Simulation summary

| Formula | Space group | Case | Theory | Remark | Result |
|---|---|---|---|---|---|
| K2UO4 | I4/mmm | V substituting for U, 1 in 5 | r2SCAN | - | total magnetization of the cell 0.999 μB; maximum spin magnetic moment on a single atom 0.130 μB |
| HfZr3O8 | Cm | neutral Zr vacancy (site 3 of 3), 36-atom cell | r2SCAN+rVV10 | - | total magnetization of the cell 2 μB; maximum spin magnetic moment on a single atom 0.623 μB |
| tetragonal CoAgCu3 | I4mm, #107 | Ag_Co^{0} defect, 25-atom supercell | r2SCAN+rVV10 | - | total magnetization of the cell 7.294 μB; maximum spin magnetic moment on a single atom 1.884 μB |
| Ca3TeO6 | P21/c | P substituting for O (site 2 of 3), 1 in 24 | r2SCAN | - | total magnetization of the cell 1 μB; maximum spin magnetic moment on a single atom 0.454 μB |
| rhombohedral KSrBr3 | R-3, #148 | Se_Br defect, Se doping level: 16.7% | PBEsol+SOC | - | total magnetization of the cell 0.945 μB; maximum spin magnetic moment on a single atom 0.468 μB; maximum absolute local orbital moment 0.085 μB |
| rhombohedral MoV4SSe9 | R3m, #160 | v_V^{0} defect (site 4 of 4), 45-atom supercell | HSE12 | - | total magnetization of the cell 7.001 μB; maximum spin magnetic moment on a single atom 1.447 μB |
| tetragonal YCu2BiO2Se2 | P4mm, #99 | P_Se defect (site 1 of 2), 1 out of 8 | PBEsol | doubtful | total magnetization of the cell 0.332 μB; maximum spin magnetic moment on a single atom 0.057 μB |
| orthorhombic BeSiN2 | Pna2_1, #33 | Au_Be defect, 1 out of 8 | PBEsol+SOC | - | total magnetization of the cell 0.968 μB; maximum spin magnetic moment on a single atom 0.342 μB; maximum absolute local orbital moment 0.024 μB |
| Ag2CO3 | P-6 | B substituting for C (site 1 of 3), 1 in 6 | mBEEF | doubtful: the moment doesn't fit the electron count, so bands are partly filled on this k-mesh | total magnetization of the cell 0.777 μB; maximum spin magnetic moment on a single atom 0.068 μB |
| tetragonal Sc2VPt9 | P4/mmm, #123 | v_Pt^{0} defect (site 2 of 4), 24-atom supercell | PBEsol | doubtful | total magnetization of the cell 0.984 μB; maximum spin magnetic moment on a single atom 0.669 μB |
| trigonal CsNa5Bi2 | P3m1, #156 | V_Na^{0} defect (next to 4 Bi, 1 Cs and 6 Na), 32-atom supercell | revPBE0 | doubtful: the k-mesh, or the interpolation on it, may be too coarse | total magnetization of the cell 3 μB; maximum spin magnetic moment on a single atom 0.261 μB |
| ScZnGaO4 | R3m | neutral Zn vacancy, 28-atom cell | PBEsol | - | total magnetization of the cell 2 μB; maximum spin magnetic moment on a single atom 0.396 μB |
| zinc-blende AlSb | - | Au_Al defect, 1 out of 27 | AM05 | doubtful: the moment doesn't fit the electron count, so bands are partly filled on this k-mesh | total magnetization of the cell 0.748 μB; maximum spin magnetic moment on a single atom 0.082 μB |
| monoclinic Ba2MnO3 | C2/c, #15 | La_Ba defect (site 2 of 2), 1 out of 8 | r2SCAN | not the ground state | total magnetization of the cell 19 μB; maximum spin magnetic moment on a single atom 3.993 μB |
| monoclinic Zn3Mo2O9 | P2_1/m, #11 | Ga_Mo defect (site 2 of 2), 1 out of 4 | MS0 | - | total magnetization of the cell 3 μB; maximum spin magnetic moment on a single atom 0.715 μB |
| triclinic FeCl3 | P1, #1 | S_Cl defect (site 3 of 6), 1 out of 24 | rVV10 | - | total magnetization of the cell 1 μB; maximum spin magnetic moment on a single atom 3.572 μB |
| ZrSe2I2 | - | P_Se defect (site 1 of 2) in a sheet, 1 out of 12 | WC | - | total magnetization of the cell 1 μB; maximum spin magnetic moment on a single atom 0.340 μB |
| h-YInO3 | - | Dy_Y defect (site 2 of 2), 1 out of 6 | PBEsol | - | total magnetization of the cell 5.016 μB; maximum spin magnetic moment on a single atom 4.863 μB |
| cubic In2Ge2O7 | - | Na_Ge defect, 1 out of 8 | PBEsol | - | total magnetization of the cell 3 μB; maximum spin magnetic moment on a single atom 0.253 μB |
| rhombohedral Ba2SrV2O8 | R-3m, #166 | Sr_i^{0} defect, 26-atom supercell | r2SCAN | - | total magnetization of the cell 2 μB; maximum spin magnetic moment on a single atom 0.920 μB |
| 2H beta-GaSe | - | Rh_Se defect, 1 out of 16 | HSE06+D3(BJ) | doubtful | total magnetization of the cell 0.500 μB; maximum spin magnetic moment on a single atom 0.081 μB |
| scheelite-type ZrGeO4 | - | P_Ge defect, 1 out of 10 | LDA | - | total magnetization of the cell 0.999 μB; maximum spin magnetic moment on a single atom 0.470 μB |
| tetragonal K2PdF4 | P4/mmm, #123 | V_F^{0} defect, 28-atom supercell | PBEsol | - | total magnetization of the cell 1 μB; maximum spin magnetic moment on a single atom 0.524 μB |
| monoclinic ScTaO4 | P2/m, #10 | V_Ta^{0} defect, 24-atom supercell | optB88-vdW | doubtful: the cell, or its vacuum, may be too small for this result | total magnetization of the cell 3 μB; maximum spin magnetic moment on a single atom 0.764 μB |
| trigonal Ba3SrTa2O9 | P-3m1, #164 | Rb_Ba defect (12-fold site), Rb doping level: 16.7% | PBEsol | doubtful: the moment doesn't fit the electron count, so bands are partly filled on this k-mesh | total magnetization of the cell 0.509 μB; maximum spin magnetic moment on a single atom 0.065 μB |
| monoclinic MnPS3 | C2/m, #12 | Co_Mn defect, 1 out of 6 | r2SCAN+rVV10 | - | total magnetization of the cell 2 μB; maximum spin magnetic moment on a single atom 4.371 μB |
| 3R β-CuCNS | R3m | Ni substituting for Cu, 1 in 8 | LDA | doubtful: the moment doesn't fit the electron count, so bands are partly filled on this k-mesh | total magnetization of the cell 0.780 μB; maximum spin magnetic moment on a single atom 0.477 μB |
| La3Fe2Sn7 | P2/m | Y substituting for La (next to 4 Fe and 10 Sn), 1 in 6 | HSE06 | doubtful | total magnetization of the cell 9.019 μB; maximum spin magnetic moment on a single atom 2.678 μB |
| tetragonal GeS2 | I-42d, #122 | Pt_Ge defect, 1 out of 10 | PBEsol | - | total magnetization of the cell 2 μB; maximum spin magnetic moment on a single atom 0.525 μB |
| rock-salt SrO | Fm-3m | Br substituting for O, 1 in 16 | HSE06 | doubtful | total magnetization of the cell 0.000 μB; maximum spin magnetic moment on a single atom 0.000 μB |
| IrRh | R-3m | Co substituting for Ir, 1 in 16 | r2SCAN | doubtful | total magnetization of the cell 2.283 μB |
| HfZr3S6Se2 | P2/m | V substituting for Zr (site 3 of 3), 1 in 6 | r2SCAN+D3(BJ) | - | total magnetization of the cell 1 μB; maximum spin magnetic moment on a single atom 1.317 μB |